Within transition-state theory on r2SCAN+rVV10, one HCl molecule in hydrogenated a-C containing 36 atom % H (C96H54 supercell) (guest in the ring of 27 C forming one cell's bottleneck, centered 1.48 Å from the nearest atom of the guest-free glass, with a closest H–C contact of 1.45 Å) (remark: not checked against measurements; the glass is a bond-switching model; may hold only below about 10^4 Pa; for the intact gas, which may also react with the glass; uncertain by an order of magnitude or more; a real film may be far more permeable) is found to have a log10(P in mol/m/s/Pa) for the given cell, dilute-gas regime, 25 °C of -75.6.

the gas-phase ion-pair formation e⁻ + FeCp(CO)2 → Fe(CO)2⁺ + Cp⁻ + e⁻ was studied in PBE0-D3(BJ)//ωB97X-D3(BJ) (remark: not checked against measurements), where its thermochemical onset at 0 K equals 8.51 eV.

Hf0.5Zr0.5O2 (polar orthorhombic, No. 29) doped with Gd and Ta on 6.25% and 6.25% of the cation sites respectively (zero stress, one Hf14Zr14Gd2Ta2O64 SQS supercell, best unconstrained minimum-energy path found for switching 32 f.u.) was studied in r²SCAN (remark: not checked against measurements; its saddle is one of uniform reversal), where its energy barrier for polarization reversal equals 42.4 meV per formula unit.

an extra Al atom in amorphous SiOₓ with x = 1.75 (charge +1, Fermi level at mid-gap, mean over cells' lowest sites) was studied in HSE06 on r2SCAN geometries (remark: not checked against measurements; the glass is a bond-switching model), where its incorporation energy relative to an isolated Al atom equals -1.81 eV.

polar orthorhombic (Pca21) Hf0.5Zr0.5O2 with La on 6.25% of the cation sites and compensating vacancies on 1.56% of the O sites ((001) film, +2% biaxial strain, one Hf15Zr15La2O63 SQS) was studied in LDA (remark: not checked against measurements), where its mean static relative permittivity at constant strain equals 25.7, its clamped out-of-plane dielectric constant of the film (static) equals 26.3, its average high-frequency dielectric constant ε_∞ equals 5.28, its clamped static relative permittivity along a (long axis) equals 22.4, its ε_22^S (static) equals 28.4 and its clamped static relative permittivity along the polar axis c equals 26.3.

Within RPBE//rev-vdW-DF2, SiCl3 adsorbed on (112)-oriented, Si-terminated tetragonal MoSi2 after prior adsorption of 16.9 F atoms/nm² (1.24 nm² surface supercell) (remark: the same calculation in rev-vdW-DF2 missed its lab check on clean surfaces; the surface itself rearranges; the layer rearranges into a higher form than its reference, and a lower one may exist; an adsorbed state may be short-lived; may include a further rebuilding of the surface) is found to have an adsorption energy difference from the bare surface (positive if weaker) of 2.40 eV.

Within r²SCAN, P21/c ZrO2 with 25% of the cations replaced by Sn (zero pressure, one Zr24Sn8O64 SQS) is found to have a mean static relative permittivity at constant strain of 20.2, a lowest eigenvalue of the clamped static dielectric tensor of 15.7, an intermediate principal clamped static permittivity ε^S of 20.3 and a highest principal static relative permittivity at constant strain of 24.5.

Within harmonic transition-state theory on optB88-vdW//rev-vdW-DF2, cyclo[CH2CH2CHCHCH]* decomposition to adsorbed cyclopentadiene and adsorbed atomic hydrogen on Al-terminated Al3Ta(110) (remark: the same calculation in rev-vdW-DF2 missed its lab check on barriers) is found to have a lg(k_fwd/s⁻¹) at 200 °C of 1.1, a lg(k_fwd/s⁻¹) at 300 °C of 3.2, a lg(k_fwd/s⁻¹) at 400 °C of 4.8 and a log10 of the reverse reaction rate per site in s⁻¹ at unit coverages and 300 °C of 8.9.

Re substituting for Al in AlN (growth conditions chosen to minimise the dopant's formation energy, chemical potentials of 0 eV (Re) and -2.23 eV (Al) referenced to the elements) was studied in r2SCAN with HSE06 band edges (remark: not checked against measurements), where its ΔE_f(q = +2) with the Fermi energy at the VBM equals -0.79 eV, its ΔE_f(q = +1) with the Fermi energy at the VBM equals 1.68 eV, its ΔE_f(q = 0) with the Fermi energy at the VBM equals 4.98 eV, its ΔE_f(q = -1) with the Fermi energy at the VBM equals 9.42 eV, its ΔE_f(q = -2) with the Fermi energy at the VBM equals 14.40 eV and its formation energy (E_F = E_g/2) equals 4.48 eV.

an isolated neutral N–Mn atom pair (lowest-energy state found, classical scattering from the repulsive branch, as a function of c.m. collision energy) was studied in scalar-relativistic PBE0 (remark: not checked against measurements), where its cross section for momentum transfer at an energy of 100 eV equals 1.85 Å², its cross section for momentum transfer at an energy of 300 eV equals 1.12 Å², its cross section for momentum transfer at an energy of 1000 eV equals 0.538 Å² and its cross section for momentum transfer at an energy of 3000 eV equals 0.222 Å².

The reaction Si-O + H2 → Si-H + H-O of one molecule with one Si-O bond in organosilicate glass (SiCOH) with 25% of the bridging O atoms replaced by CH2 (Si32C16O48H32 supercell) (single site chosen for a low-energy transition state: bond length 1.63 Å, Si under attack with 3 O and 1 C neighbors, departing O with 2 Si neighbors and a bond angle of 127°) was studied in transition-state theory on r2SCAN+rVV10 (remark: not checked against measurements; the glass is a bond-switching model; the highest of 2 saddles; no tunnelling or back reaction), where its log10 of the pre-exponential factor in s⁻¹ at 900 °C, including the zero-point contribution equals 10.7.

Within r2SCAN+rVV10, polar orthorhombic (Pca21) ZrO2 with In on 12.5% of the cation sites and compensating vacancies on 3.12% of the O sites (stress-free, one quasi-random Zr28In4O62 cell) (remark: not checked against measurements) is found to have a computed bandgap (counting any defect levels) of 3.85 eV.